Simulation summary

| Formula | Space group | System | Method | Remark | Result |
|---|---|---|---|---|---|
| bare Cu(111) | - | reaction [C4H9S]* + CoCp2 → C5H5* + [C4H9S]Co(C5H5) (CoCp2 = bis(cyclopentadienyl)cobalt) at a full inhibitor layer of butanethiol (bound by BuSH → C4H9S* + ½ H2; 6.1 per nm²), less one molecule per cell,, 1.48 nm² cell, gas at 10 Pa | transition-state theory on r2SCAN+rVV10 | not checked against measurements; a lower path may exist; an inhibitor lifts off the surface, over an unknown barrier; an unconfirmed saddle; with estimated vibrations | log10(A / s⁻¹) for the reaction from the adsorbed state at 250 °C 11.2; log10(k/s⁻¹) from the adsorbed state at 250 °C -11.6 |
| the product complex of the gas-phase reaction SiCl(CH3)3 + Si(OH)(OSiH3)3 → Si(OH)(CH3)3 + SiCl(OSiH3)3 | - | singlet; second reactant: a molecular model of a lone silanol; surface modeled: silica | ωB97X-D3(BJ) | - | r(Si–Cl) for the bond made in the reaction 2.05 Å; Mayer bond order (MBO) of the Si–Cl bond created during the reaction 1.12 |
| V_O near the a-Al<sub>2</sub>O<sub>3</sub>/a-In<sub>3</sub>GaZn<sub>2</sub>O<sub>8</sub> interface | - | distance to interface 1 = 3.9 Å, in a-In<sub>3</sub>GaZn<sub>2</sub>O<sub>8</sub>, nearest neighbors 1 × Ga, 2 × In, 1 × Zn | DFT-HSE06 | one site in one model; one charge is only metastable; the glass itself may hold the carrier; the defect moves or rebonds away from this site; not converged with the cell's size; a lower structure may be missing; this method missed its lab check; includes rebonding | configuration-coordinate difference ΔQ between the +2 and 0 charge states 36.8 amu^½ Å |
| surface-hydroxylated α-Al<sub>2</sub>O<sub>3</sub>(0001) with bridge-bonded OH at an areal density of 15.3 nm⁻² | - | band of the Hf-O stretch of O bonded to C and Hf (one mode per cell) at the reacting site after the step O-H* + Hf(MeCp)2Me(OMe) → O-Hf(MeCp)2(OMe)* + CH4, cell area 1.4 nm² | r2SCAN+rVV10 | the product may have lower forms | mean bond distance of the stretching bonds 2.000 Å; axial component of the bond's Cartesian interatomic force constant 13.0 eV/Å² |
| amorphous InGaZnO4 with 6.9 OH per nm² | - | Al atom (in AlClHO; bonded to O and Cl, and to 2 O of the surface) of the adsorbed product of the step O-AlCl2* + H2O → O-AlCl(OH)* + HCl (earlier: AlCl3 monomer binds at O-H and loses Cl as HCl), coverage 0.86 per nm² | r2SCAN+rVV10 | one small patch, and a learned potential made the glass; the surface is metastable, as it has a lower form; the product may have lower forms | bond distance R(Al–O) 1.79 Å; bond distance R(Al–Cl) 2.11 Å; shortest Al(adsorbate)–O(surface) bond length 1.73 Å; longest Al–O(surf) bond length 1.80 Å; height h above the top non-H atom of the adsorbate-free slab 0.6 Å |
| gaseous MoO(NMe2)⁺ | - | triplet, cation of: (dimethylamido)oxomolybdenum | B2GP-PLYP-D3(BJ)//ωB97X-D3(BJ) | the singlet is spin-contaminated, so the true gap may differ much | ΔE(triplet → singlet) excluding zero-point energy 0.20 eV |
| interstitial C at an asymmetric Σ33 GB in bcc Mo, 33.6° (-2 -13 5)/(-3 -3 2) | - | MLFF-screened site, rank 56 out of 76 counting from the most stable, areal solute concentration 0.72 atoms/nm² | PBEsol + Landauer transport | the same calculation in r2SCAN missed its lab check on pure metals' clean boundaries | added area-specific resistance vs. the undoped boundary 0.031 fΩ m²; resistance-area product 0.844 fΩ m²; mean electron reflection probability for incidence from the (-2 -13 5) grain 51.8 %; mean electron reflection probability for incidence from the (-3 -3 2) grain 51.0 %; Landauer conductance per unit cross-sectional area 0.6093 ×10¹⁵ S/m² |
| polar Pca2_1 Hf<sub>0.5</sub>Zr<sub>0.5</sub>O<sub>2</sub>(001) slab between the (110) faces of two tungsten electrodes shorted together | - | 4-cation-layer monodomain ordered-alloy film, abrupt interfaces, body-centered cubic tungsten strained to match, cubic fluorite as the polarization reference | r2SCAN+rVV10 | not checked against measurements; rough, as the film has no bulk-like middle | bulk-normalized out-of-plane polarization at the film's midplane 113 % |
| (111) slab in vacuum with 3 cation layers cleaved from bulk cubic HfO<sub>2</sub> (space group P-43m) | - | bare slab, symmetry preserved | LDA on r2SCAN+rVV10 geometries | not checked against measurements | bulk energy of the parent phase with respect to monoclinic P21/c bulk 127.7 meV per cation |
| the gas-phase dissociation Ta(NEt)I3 → Ta(NEt)I2 + I | - | - | B2GP-PLYP-D3(BJ)//ωB97X-D3(BJ) | not checked against measurements | bond dissociation energy at 0 K 3.76 eV |
| SiC | F-43m | intrinsic-type stacking fault on the (111) plane, electron concentration 2×10²⁰ cm⁻³ | HSE06 on r2SCAN geometries | not checked against measurements | planar fault energy 16.6 mJ/m² |
| wurtzite ZnO | P6<sub>3</sub>mc | F-vacancy pair (F<sub>O</sub>–Vac<sub>Zn</sub>), charge +1, spin 1, about Cs symmetry, nucleus: Zn with 4 O at 1.94 to 2.01 Å, 2.01 Å from the atom with the most spin, mean of 2 alike, the higher in isotropic coupling's size of 2 such | r2SCAN on HSE06 geometries | the isotropic part lacks core polarization | isotropic hyperfine coupling constant of ⁶⁷Zn -10.2 MHz; Zn-67 anisotropic HFCC A<sub>dip</sub> (A∥ = A<sub>iso</sub> + 2A_dip) -1.10 MHz |
| amorphous SiN:H network in which H makes up 20% of the atoms (Si<sub>44</sub>N<sub>62</sub>H<sub>26</sub> cell) | - | one NO molecule, bottleneck in one glass cell, ring composition 9 Si + 9 N, center-to-nearest-atom distance 1.69 Å in the unperturbed host, shortest contact r(O···H) = 1.93 Å | r2SCAN+rVV10 | not checked against measurements; the glass is a bond-switching model; the search can miss sites where the gas takes an electron or reacts; for the intact gas, which may also react with the glass | E<sub>TS</sub> − E<sub>gas</sub> for permeation (TS: highest point of the easiest path through the glass, gas: free-gas reference state) 0.52 eV; ZPE correction to the permeation barrier 0.05 eV |
| CH<sub>2</sub>CHCHCH<sub>2</sub>O* dissociation to CH<sub>2</sub>CHCCH<sub>2</sub>O* + H* at the (10-11) surface of ruthenium | - | - | optB88-vdW//rev-vdW-DF2 | the same calculation in rev-vdW-DF2 missed its lab check | forward barrier E<sub>a</sub>,fwd, referenced to the adsorbed reactant 0.19 eV |
| the gas-phase oxidative addition Mo(CH2CHCH2)Cp(CO) + H2 → MoH2(CH2CHCH2)Cp(CO) | - | - | ωB97X-D3(BJ) | - | Hirshfeld stockholder charge of the first reactant's molybdenum atom 0.43 e; second-reactant H-H bond length for the bond that reacts 0.76 Å; bond order (Mayer) of the second reactant's H-H bond involved in the reaction 1.00 |
| CFO* dissociation to CO* + F* at the (111) surface of rhodium | - | - | r2SCAN+rVV10//rev-vdW-DF2 | not checked against measurements; the slab's lower magnetic state isn't used | reaction energy for separately adsorbed reactants and products -0.91 eV |
| amorphous Si3N4 with 4.3 NH2 and 4.3 NH per nm² | - | reaction N-H* + ZrCl4 → N-ZrCl3* + HCl, 1.16 nm² cell, gas at 10 Pa | transition-state theory on HSE06-D3(BJ)//r2SCAN+rVV10 | not checked against measurements; its edge-sharing tetrahedra may be unusually reactive; one patch of a glass that a learned potential made; the slab has a lower form; with estimated vibrations | Arrhenius activation energy for product desorption into the gas phase at 250 °C 0.41 eV; lg(k<sub>des</sub>/s⁻¹) for gaseous product desorption, T = 250 °C 11.3 |
| rutile-type TiO<sub>2</sub> with 2 substitutional Al on the Ti sublattice and 1 vacancy on the O sublattice per 16-formula-unit cell | - | most stable configuration found, (101)-oriented film, -1% in-plane biaxial strain, P1 symmetry, axes of the ideal rutile cell | DFT-PBEsol | the same calculation in PBEsol on the r2SCAN+rVV10 structure missed its lab check; the rutile cell can't hold a distortion that may lower it; for one orientation of the dopants | a-axis high-frequency permittivity ε<sub>∞</sub> 6.26; high-frequency relative permittivity ε<sub>∞</sub> in the b direction 6.23; high-frequency dielectric constant along c 7.65 |
| the gas-phase reaction Ga(thd) → Ga + thd | - | thd: 2,2,6,6-tetramethyl-3,5-heptanedionato | a collision-limit estimate on PBE0-D3(BJ) | not checked against measurements | log10 of the upper-bound first-order rate constant (s⁻¹) in the high-pressure limit at 200 °C -28.3; log10 of the upper-bound first-order rate constant (s⁻¹) in the high-pressure limit at 300 °C -20.2; log10 of the upper-bound first-order rate constant (s⁻¹) in the high-pressure limit at 400 °C -14.5 |
| amorphous oxide with a metal composition of In:Ga:Zn = 5:1:6 | - | O atom (bonded to 1 In and 3 Zn; 3.30 Å from the defect) at an O vacancy (charge +2; the missing O was bonded to 1 In, 1 Ga and 2 Zn; nearest metals Zn at 2.0 Å, Ga at 2.1 Å, In at 2.3 Å, Zn at 2.8 Å and Zn at 3.0 Å) | DFT-r2SCAN | not checked against measurements; a learned potential made the glass; without the cell's charged background, about 0.2 eV higher per unit of positive charge; with the core hole its sign may differ | initial-state ΔBE(O 1s) vs. the O mean in the defect-free film 0.31 eV; initial-state O 1s core-level binding energy shift relative to the same atom in the defect-free structure 0.47 eV |
| neutral Ne atom interacting with a neutral Cs atom in vacuum | - | pair potential normalized to the Coulomb repulsion of the bare nuclei, lowest electronic state obtained | scalar-relativistic r2SCAN | not checked against measurements | interatomic screening function at 0.6 Å separation 0.0471; interatomic screening function at 0.7 Å separation 0.0343; interatomic screening function at 0.8 Å separation 0.0244; interatomic screening function at 0.9 Å separation 0.0170; interatomic screening function at 1 Å separation 0.0120; interatomic screening function at 1.1 Å separation 0.00865 |
| Al(CH<sub>3</sub>)<sub>3</sub>* → Al(CH<sub>3</sub>)<sub>2</sub>* + CH<sub>3</sub>* on CH<sub>3</sub>-precovered, Al-terminated θ-CuAl<sub>2</sub>(001) (4.1 CH<sub>3</sub>/nm²) | - | surface cell area 1.46 nm² | RPBE//rev-vdW-DF2 | the surface itself rearranges; the saddle has no imaginary mode on a rigid slab | forward barrier E<sub>a</sub>,fwd, referenced to the adsorbed reactant 0.46 eV |
| gaseous RhCp(C2H4) | - | name: (cyclopentadienyl)(ethylene)rhodium | ωB97M-V//ωB97X-D3(BJ) | - | multiplicity of the most stable spin state 1 |
| CaTiO<sub>3</sub> perovskite | - | (001) film clamped to the lattice of SrRuO3, space group Pmn21 | r2SCAN+rVV10 | not checked against measurements | effective coordination number (ECoN) of Ti 5.4; largest Ti displacement magnitude u<sub>max</sub> from ideal positions 0.17 Å; largest O displacement magnitude u<sub>max</sub> from ideal positions 0.45 Å |